When Y4Ag4TeSe7 (P3m1) is calculated with MACE-MPA-0 (machine-learned potential) (remark: doubtful: the cell and its end members may not have kept one structure), the mixing energy relative to YAgSe$_2$ and YAgTe$_2$ in the P-3m1 structure is 4.645 meV/atom.
When BiScSr$_2$O$_6$ (R-3) is calculated with DFT (PBEsol), the crystallographic density D$_x$ is 6.329 g/cm3, the mean distance to the closest neighbouring atom is 2.169 Å, the unit-cell edge length a is 5.829 Å, the unit-cell parameter c is 14.05 Å and the avg. distance from Sr to its 12 NNs is 2.913 Å.
When a (110) slab of Al$_5$NiCo$_2$Ir$_2$ (P2/m) (10.6 Å film) is calculated with DFT (r2SCAN), the WF is 4.4 eV.
When a (100) slab of RuV$_7$ (I4/mmm) (8.4 Å film) is calculated with vdW-DF2, the WF is 4.9 eV.
When CuLaSrTe$_3$ (P2$_1$/m) is calculated with DFT (PBEsol), the VRH shear modulus G is 17.70 GPa, the Young's modulus E in the Hill approximation is 45.84 GPa, the ν$_H$ is 0.295, the longitudinal sound speed in the polycrystalline material is 3.225 km s⁻¹ and the aggregate shear-wave velocity V$_S$ is 1.739 km s⁻¹.
We ran DFT (r2SCAN) on As substituting for Pb in galena (PbS) (Fm-3m) (1 in 16) and found that its energy of substitution is 2.2 eV.
We ran r2SCAN-L on AuRhIrLa$_2$ (Pm) and found that its electronic density of states near the Fermi level (within about 0.4 eV) is 0.630 states/eV per atom and its mixing energy relative to La$_2$Rh$_2$Au and La$_2$Ir$_2$Au in the Cmmm structure is -1.551 meV/atom.
When the neutral point defect Va$_{\mathrm{O}}$ in FeBaO$_6$I (P312) (27-atom cell, from the pure elements) is calculated with DFT (PBEsol) (remark: not the ground state), the defect formation energy is 1.6 eV.
When Sn$_2$In$_3$Ag$_2$ (C2/m) is calculated with HSEsol+SOC, the theoretical band gap E$_g$ is 0.0 eV.
When MoTi$_2$C$_2$N (Imm2) is calculated with hybrid DFT (HSE06), the volume is 10 Å^3/atom.
When Mn8Al7As (Cmmm) (middle pair) is calculated with DFT (PBEsol) (remark: doubtful), the pair binding energy (negative = bound) is 0.029 eV.
When BiSrBaCl (Cm) is calculated with DFT (LDA), the reciprocal of the direction-averaged inverse hole effective mass is 0.339 mₑ.